aqueous reaction of HF plus H3O⁺ with B(OH)F-OSi(OH)3 (a cluster representing borosilicate glass) that breaks the B-O bond, with 3 extra water molecules treated explicitly, 1 mol L⁻¹ preassembled etchant, via an associative pathway / ωB97M-V/SMD//B3LYP-D4 (remark: this method missed its lab check; the change with temperature is unreliable; rough, as its top isn't a saddle) / activation free energy at 80 °C (largest rise from the reactants or any earlier minimum, on or off the pathway) 45.4 kJ/mol / log₁₀(k_TST/s⁻¹) per bond (80 °C, [preassociated etchant] = 1 M) 6.2
Ge–Ge bond oxidation in GeH(GeH3)2-GeH3 (a germanium cluster model) by H2O2 in aqueous solution, concerted oxidation with 3 additional explicit waters, etchant concentration 1 mol L⁻¹ / ωB97M-V/SMD//B3LYP-D4 (remark: this method missed its lab check; the change with temperature is unreliable; B3LYP-D4 and ωB97M-V disagree, so the saddle may be misplaced; probably too high, as this functional overestimates saddles with a long O-O bond; ωB97M-V's barriers for Ge and SiGe are far above those from measured etch rates) / largest free energy barrier at 80 °C measured from the reactants or any preceding minimum 188.7 kJ/mol / log₁₀(k_TST/s⁻¹) per bond (80 °C, [etchant] = 1 M) -15.0